ScSnF7 (P21/c) by DFT (r2SCAN) => mean Bader basin volume (Sc) 8.1 Å³, mean Bader basin volume (Sn) 9.2 Å³, mean Bader basin volume (F) 13.9 Å³
CaFe$_{2}$NpO$_{6}$ (P1) by r2SCAN+U => mean Bader basin volume (Ca) 11.6 Å³, mean Bader basin volume (Fe) 10.0 Å³, mean Bader basin volume (Np) 14.3 Å³, mean Bader basin volume (O) 13.6 Å³
La$_{5}$CoGa (C2/c) by DFT (r2SCAN) => mean Bader basin volume (La) 29.8 Å³, mean Bader basin volume (Co) 25.4 Å³, mean Bader basin volume (Ga) 35.1 Å³
KRuIO$_{6}$ (P312) by DFT (r2SCAN) => mean Bader basin volume (K) 20.8 Å³, mean Bader basin volume (Ru) 11.0 Å³, mean Bader basin volume (I) 9.3 Å³, mean Bader basin volume (O) 15.7 Å³
Cs$_{3}$CdGe$_{2}$Br$_{9}$ (P$\bar{3}$m1) by r2SCAN+rVV10 => mean Bader basin volume (Cs) 39.0 Å³, mean Bader basin volume (Cd) 16.7 Å³, mean Bader basin volume (Ge) 16.7 Å³, mean Bader basin volume (Br) 36.9 Å³
FeAsSe (Pmn21) by DFT (r2SCAN) => mean Bader basin volume (Fe) 10.7 Å³, mean Bader basin volume (As) 18.2 Å³, mean Bader basin volume (Se) 19.9 Å³
VIr2Pd (Amm2) by DFT (r2SCAN) => mean Bader basin volume (V) 8.8 Å³, mean Bader basin volume (Ir) 16.3 Å³, mean Bader basin volume (Pd) 14.3 Å³
Pd3In8Ga (Pm-3m) by DFT (r2SCAN) => mean Bader basin volume (Pd) 22.2 Å³, mean Bader basin volume (In) 22.5 Å³, mean Bader basin volume (Ga) 21.1 Å³
YRh$_{2}$PdB (P4/mmm) by DFT (r2SCAN) => mean Bader basin volume (Y) 13.6 Å³, mean Bader basin volume (Rh) 18.1 Å³, mean Bader basin volume (Pd) 17.6 Å³, mean Bader basin volume (B) 6.7 Å³
SrNiGa6 (P4/mmm) by DFT (r2SCAN) => mean Bader basin volume (Sr) 18.6 Å³, mean Bader basin volume (Ni) 15.0 Å³, mean Bader basin volume (Ga) 18.8 Å³
Ta7V6 (R-3m) by DFT (r2SCAN) => mean Bader basin volume (Ta) 18.5 Å³, mean Bader basin volume (V) 13.0 Å³
C20H5F5 (P-1) by r2SCAN+rVV10 => mean Bader basin volume (C) 11.3 Å³, mean Bader basin volume (H) 6.6 Å³, mean Bader basin volume (F) 15.5 Å³
Ba$_{4}$In$_{2}$N (I4$_{1}$/amd) by DFT (r2SCAN) => mean Bader basin volume (Ba) 30.6 Å³, mean Bader basin volume (In) 50.3 Å³, mean Bader basin volume (N) 19.4 Å³
La5Mg8Sn8 (C2/m) by DFT (r2SCAN) => mean Bader basin volume (La) 25.8 Å³, mean Bader basin volume (Mg) 8.3 Å³, mean Bader basin volume (Sn) 49.9 Å³
PdPt$_{6}$Cu (P4/mmm) by DFT (r2SCAN) => mean Bader basin volume (Pd) 13.5 Å³, mean Bader basin volume (Pt) 15.8 Å³, mean Bader basin volume (Cu) 9.8 Å³
Sr2MgRuO6 (C2/m) by DFT (r2SCAN) => mean Bader basin volume (Sr) 15.7 Å³, mean Bader basin volume (Mg) 4.3 Å³, mean Bader basin volume (Ru) 9.0 Å³, mean Bader basin volume (O) 12.7 Å³